CaHgF4 in P4/mmm; TPSSh (remark: doubtful: it includes the strain energy of another functional's geometry); mixing energy relative to CaF2 and HgF2 in the Fm-3m structure: -0.825 meV/atom